Computed values

Q: What does r2SCAN meta-GGA give for ordered Ba$_{0.5}$Ca$_{0.5}$AuZn in P-3m1?
A: The quadrupole coupling size (Au) is 279 MHz and the highest NQR line (Au) is 140 MHz.

Q: What does r²SCAN+rVV10 give for Ba$_3$Ni in Cmcm?
A: The resistivity times mean free path along worst axis is 79.7 ×10⁻¹⁶ Ω m².